1. ScAl4P5 in #82: HSE lowest optical phonon frequency at Γ (imaginary shown as negative) 138.1 1/cm
2. stannite Ag2CdSnS4: r²SCAN heat of formation -0.5 eV/atom; vs experiment: Ag2CdSnS4 (phase not stated): formation enthalpy = -383.3 kJ/mol (298 K)
3. Lu4Se5S in #6: r²SCAN directionally averaged hole effective mass (harmonic mean) 0.735 m0
4. Cd5ZnS5Se in P3m1: r²SCAN mean atomic volume 25 Å3/atom
5. GaAl3Sb3As in #25, +1.5% biaxial strain in the (100) plane, other dimensions held: GGA-PBEsol calculated band gap E_g 0.4 eV
6. CsCuTe in #194: BEEF-vdW (remark: without LO-TO splitting) maximum zone-center phonon frequency (no LO-TO splitting) 139 1/cm
7. KLi2Ag2NBr2 in #166: OFR2 (remark: doubtful: it includes the strain energy of another functional's geometry) excess enthalpy over a mechanical mixture of R-3m KLi4NBr2 and R-3m KAg4NBr2 39.64 meV/atom
8. Ga2AlBP4 in #160: r²SCAN mean atomic volume 18 Å3/atom
9. PdSiS3 in #12, -2.25% uniaxial strain along [010], other dimensions held: r2SCAN+rVV10 lowest optical phonon frequency at Γ (imaginary shown as negative) 54.21 1/cm
10. La2GaCoO6 in #148: HSE mean atomic volume 11 Å3/atom
11. Sr2Mg2HfScPt4 in #21: mBEEF calculated band gap E_g 0.0 eV
12. TaW3Ag2 in #65: GGA-PBEsol density of states within about 0.2 eV of the Fermi energy 0.623 states/eV per atom, Drude plasma energy ħω_p averaged over directions 5.566 eV, directionally averaged resistivity–mean free path product 9.700 10⁻¹⁶ Ω m²
13. Ba3AlO in #221, on the lattice of Ca3AlO: r²SCAN avg. NN distance r_NN 2.611 angstrom, mean distance between the barium site and the 2 closest atoms 2.412 angstrom
14. Ga3AlPAs3 in #25: r²SCAN heat of formation -0.5 eV/atom
15. BaSrIn4O8 in Pm: r²SCAN mean atomic volume 15 Å3/atom
16. AlGeTe3 in #12: r2SCAN+rVV10 directionally averaged hole effective mass (harmonic mean) 0.337 m0, max. Γ phonon freq. (computed cell) 296.1 1/cm